{"compound": "Ga3InN2Sb2", "space_group": "R3m, No. 160", "system": "(11-20) surface plane, film thickness 5.7 Å", "method": "HSE06", "calculated smallest direct gap [eV]": 0.846}
{"compound": "MgScGa", "space_group": "F-43m", "method": "N12-SX", "remark": "doubtful: the gap is so narrow that the bands may be crossed or inverted", "calculated smallest direct gap [eV]": 0.391}
{"compound": "ZnHg2CdS4", "space_group": "P3m1, No. 156", "system": "(11-20) surface plane, film thickness 6.1 Å", "method": "HSEsol", "calculated smallest direct gap [eV]": 2.420}
{"compound": "RbSiH3 (rubidium silanide)", "space_group": "P2_1/m, No. 11", "system": "(110) surface plane, film thickness 14.0 Å", "method": "PBEsol", "calculated smallest direct gap [eV]": 2.242}